DFT results

Li$_2$PtGa (F-43m) (under biaxial strain of -3% in the (110) plane) was studied in DFT (r2SCAN), where its calculated band-gap energy equals 0.00 eV.
Within SevenNet-0 (machine-learned potential), Cu$_2$PbSnTe$_4$ (I-4) is found to have a formation energy of -0.20 eV atom⁻¹.
Within DFT (r2SCAN), TaVSi$_4$ (P2) (under biaxial strain of +2% in the (001) plane) is found to have a calculated band-gap energy of 0.00 eV.
Sr$_2$NbTiO$_6$ (P4/mmm) (uniaxially strained by -0.8% along [001]) was studied in DFT-PBE, where its average strain perpendicular to the loading direction equals 0.168 %.
Within DFT-PBE, TiHfCN (R3m) (uniaxially strained by +0.5% along [11-20]) is found to have a unit-cell edge length c of 15.37 Å, a calculated density of 9.451 g/cm^3, a mean nearest-neighbour distance of 2.205 Å, a min. Hf–1NN distance of 2.254 Å, a d$_{max}$ from Hf to its first coordination shell of 2.264 Å and an average strain perpendicular to the loading direction of -0.105 %.
GeHfO$_4$ (P312) was studied in MACE-MPA-0+D3(BJ) (machine-learned potential) (remark: doubtful: it relaxed to a cell whose proportions differ from the given one's by over 8%), where its formation energy equals -2.57 eV atom⁻¹.
PbCaHfSnO$_6$ (F-43m) was studied in DFT-PBE, where its calculated minimum direct band gap equals 3.466 eV.
NbP (P-6m2) was studied in DFT-PBEsol, where its V/N equals 15.6 A^3/atom.
Within PBE+U, MgMnSiO4 (Pnma) is found to have a maximum local spin moment of 4.640 Bohr magnetons.
Within DFT-PBE, ordered PtPdGe$_{0.5}$Si$_{1.5}$ (Pm) (under biaxial strain of +2% in the (001) plane, other dimensions fixed) is found to have an average DOS within approximately ±0.2 eV of the Fermi level of 0.260 states/eV per atom, a strain energy per atom of 12.09 meV/atom and an average in-plane normal stress (+ tensile, − compressive) of 5.843 GPa.
Within PET-OMat-S (machine-learned potential), RbLaSn$_2$S$_6$ (P4/mmm) is found to have a formation energy of -0.84 eV atom⁻¹.
Within DFT-PBE, SnIBr (P4/nmm) is found to have a calculated band-gap energy of 1.32 eV.
Within DFT-PBEsol, SbCoS$_3$ (P4mm) (at a pressure of 2.5 GPa) is found to have an a of 4.155 Å, a unit-cell edge length c of 5.195 Å, a calculated density of 5.128 g/cm^3, a mean nearest-neighbour distance of 2.253 Å, a min. Sb–1NN distance of 2.665 Å and a d$_{max}$ from Sb to its first coordination shell of 2.665 Å.
A 2D sheet of BiSbSe$_2$Te (isotropic in-plane strain of +1.5%) was studied in DFT (LDA), where its ionization energy equals 5.85 eV.
Sc2BiLaO6 (I-42m) was studied in DFT-PBEsol, where its electron effective mass m* equals 0.43 m0.
Within DFT (r2SCAN), a 2D sheet of ordered MoSe$_{0.5}$Te$_{1.5}$ (ε$_{yy}$ = +1%, other strain components zero, y in-plane and ⊥ shortest lattice vector) is found to have a calculated minimum direct band gap of 1.312 eV.